Simulation summary

[hybrid DFT (HSE06)] MgHgIn4S8 (space group F-43m), +4.5% biaxial strain in the (110) plane: calculated min. direct gap = 1.419 eV
[SevenNet-l3i5 (machine-learned potential)] BaSrNb2O6 (space group Fm-3m, no. 225): V/N = 14.0 Å³/atom
[DFT-PBEsol] Li2TaNbO6 (space group P4/mmm, no. 123) (remark: doubtful): reciprocal of the direction-averaged inverse hole effective mass = 1.696 m0
[DFT-PBEsol] HfTa2Nb2N5 (space group I4mm, no. 107): unit-cell edge length a = 3.097 Å, cell length c = 22.32 Å, D_calc = 12.35 g cm⁻³, average nearest-neighbor distance ⟨d_NN⟩ = 2.180 Å, smallest first-neighbour distance of nitrogen = 2.141 Å, largest N–ligand distance in the first coordination shell = 2.372 Å